{"formula": "m-HfO2(-111), clean surface", "case": "reaction Hf(acac)3* + Hacac(g) → Hf(acac)4* + H* (on O) at a top Hf atom (originally bonded to 6 O), 1.31 nm² supercell", "xc": "ωB97M-V//r2SCAN+rVV10", "remark": "not checked against measurements; a state may be metastable; crowded by its periodic images", "ΔE_rxn for the ligand-uptake step [eV]": -0.88}
{"formula": "α-AlF3(01-12) plus one AlF3 unit", "case": "reaction Al(NMe2)* + F* + Ga(NMe2)3(g) → Al(NMe2)2* + GaF(NMe2)2(g) at the added Al atom (originally bonded to 5 F), 1.92 nm² supercell", "xc": "rev-vdW-DF2//r2SCAN+rVV10", "remark": "not checked against measurements", "ΔE_rxn for the ligand-uptake step [eV]": 0.11}